Simulation summary

Formula & Space group & Theory & Computed E_g [eV] \\
\hline
hexagonal Be₂YN₂Cl & P6̄m2, hexagonal & HSE06@PBE & 2.36 \\